DFT results

Q: What does LAK give for normal spinel MgAl<sub>2</sub>O<sub>4</sub> (uniaxial strain ∥ [001]: -3%) (remark: doubtful)?
A: The hole effective mass (harmonic mean over directions) is 2.715 m_0.

Q: What does PBE give for MgZnSSe [Pmm2] ((010) in-plane biaxial strain of +2.4%, no out-of-plane cell relaxation)?
A: The hole effective mass (harmonic mean over directions) is 0.400 m_0, the strain-induced change in total energy is 9.783 meV per atom and the mean in-plane normal stress in the tension-positive convention is 2.817 GPa.

Task: estimate the PBE result for AlBP2 [P3m1] (+1% biaxial strain in the (11-20) plane).
Answer: hole effective mass (harmonic mean over directions) 0.406 m_0, strain-induced change in total energy 2.562 meV per atom and mean in-plane normal stress in the tension-positive convention 2.556 GPa

Q: What does PBEsol give for delafossite ScCuO<sub>2</sub> [R-3m] (remark: doubtful)?
A: The hole effective mass (harmonic mean over directions) is 0.901 m_0.

Task: estimate the rSCAN result for beta-SiC.
Answer: hole effective mass (harmonic mean over directions) 0.480 m_0
When it is measured, the hole mass is 0.45 m_e (3C).

Task: estimate the PBEsol result for Ca2PI [R-3m] (-2.4% biaxial strain in the (11-20) plane).
Answer: hole effective mass (harmonic mean over directions) 0.617 m_0, strain-induced change in total energy 8.436 meV per atom and mean in-plane normal stress in the tension-positive convention -1.984 GPa

Task: estimate the mBJ result for rhombohedral NaN<sub>3</sub> (ε = +3% along [0001], all other strain components zero).
Answer: hole effective mass (harmonic mean over directions) 3.184 m_0

Q: What does PBEsol give for CdBeSSe [R3m]?
A: The hole effective mass (harmonic mean over directions) is 0.379 m_0, the isotropic shear modulus μ (Hill approximation) is 27.33 GPa, the modulus of elasticity (Hill average) is 72.04 GPa, the elastic stiffness constant C<sub>11</sub> is 98.27 GPa and the elastic stiffness constant C<sub>12</sub> is 42.30 GPa.

Q: What does MS2 give for zinc-blende GaP [F-43m] (at 0.5 GPa)?
A: The hole effective mass (harmonic mean over directions) is 0.234 m_0.
As measured, GaP (cubic, F-43m) at ambient pressure has a hole mass of 0.6 m_e.

Q: What does PBEsol give for TiSi<sub>2</sub>C<sub>3</sub> [I-4m2] (+2% (001) biaxial strain)?
A: The hole effective mass (harmonic mean over directions) is 0.745 m_0, the isotropic shear modulus μ (Hill approximation) is 87.77 GPa, the modulus of elasticity (Hill average) is 227.0 GPa, the elastic stiffness constant C<sub>11</sub> is 370.2 GPa and the elastic stiffness constant C<sub>12</sub> is 48.70 GPa.

Task: estimate the PBEsol result for hexagonal Li<sub>3</sub>P [P6<sub>3</sub>/mmc] (-1% (11-20) biaxial strain).
Answer: hole effective mass (harmonic mean over directions) 0.634 m_0, isotropic shear modulus μ (Hill approximation) 37.25 GPa, modulus of elasticity (Hill average) 87.17 GPa, strain-induced change in total energy 1.154 meV per atom and mean in-plane normal stress in the tension-positive convention -1.116 GPa

Task: estimate the LDA result for CdTe ((001) in-plane biaxial strain of +1.5%, no out-of-plane cell relaxation).
Answer: hole effective mass (harmonic mean over directions) 0.109 m_0, strain-induced change in total energy 2.678 meV per atom and mean in-plane normal stress in the tension-positive convention 1.420 GPa
When unstrained CdTe (zincblende, F-43m) is measured, the hole mass is 0.66 m_e (77 K).